rhombohedral Sr₃Ag₂ in #148 was studied in r²SCAN, where its ħω_p,a equals 2.3 eV and its plasma energy along the c axis equals 2.8 eV.